DFT results

At the PBEsol level, tetragonal CsRbSr2As2 [No. 99] shows a computed band gap of 0.80 eV.

As measured, unstrained MgSiP2 (chalcopyrite, I-42d) has a band gap of 2.03 eV (298 K, pseudodirect, E perpendicular to c, photoconductivity). According to optB86b-vdW, chalcopyrite magnesium silicon phosphide (-2.25% uniaxial strain along [001]) has a computed band gap of 1.21 eV.

According to DD-RSH-CAM, orthorhombic Rb2PdCl3Br [No. 38] has a computed band gap of 5.77 eV.

At the HSE06+D3(BJ) level, Bi4SOSe2Cl4 [Cm] (+3% uniaxial strain along [001]) shows a computed band gap of 2.14 eV.